We ran DD-r²SCAN on the H–Ca complex (H_i–Ca_Al) in α-Al2O3 (in its lowest form at each charge) (remark: not checked against measurements) and found that its relaxation volume (charge +2, Fermi level at the valence band top) is 16.9 Å³ and its relaxation volume (charge +2, Fermi level at the conduction band bottom) is 33.0 Å³.